Computed values

## triclinic Zn₂Ge₂P₂SbAs (P1), +2.4% (001) biaxial strain
PBEsol results
remark: without LO-TO splitting
maximum zone-center phonon frequency (no LO-TO splitting): 352 cm-1

## trigonal HfNbVN₃ (P312)
BEEF-vdW results
volume: 10.8 Å3/atom

## cubic Cs₂TiTeO₆ (Fm3̄m)
HSE06 results
theoretical lowest direct bandgap: 2.271 eV
median photon energy hν for optical transitions: 8.229 eV

## tetragonal GaB₂N₂P (I4̄m2), -1.2% (001) biaxial strain
PBEsol+D3 results
theoretical band gap: 0.68 eV

## orthorhombic NaHS (Cmcm)
r2SCANh results
theoretical band gap: 4.37 eV

## tetragonal BaMg₂AgZn (I4mm)
LDA results
volume: 24.3 Å3/atom

## Zr2TeSe3Cl4 (Cm)
r2SCAN+D3(BJ) results
orientationally averaged effective hole mass (harmonic average): 1.075 m_e
largest normal-mode wavenumber at the simulation cell's Brillouin-zone center: 313.4 cm-1
ΔH_mix relative to ZrSe₂Cl₂ (C2/m) and ZrTe₂Cl₂ (C2/m): -8.373 meV/atom

## chalcopyrite AgFeSe₂
LDA results
maximum local spin moment: 2.668 μ_B